First-principles data

At the HSE06 level, the (101) surface plane of Rb2TeBr4I2 [No. 87] (19.1 Å thick film) shows a conduction band minimum below the vacuum level of 3.78 eV.
According to HSE06@PBE, a sheet of HfZrSSe3 [Cm] (2 layers) has a conduction band minimum below the vacuum level of 4.80 eV.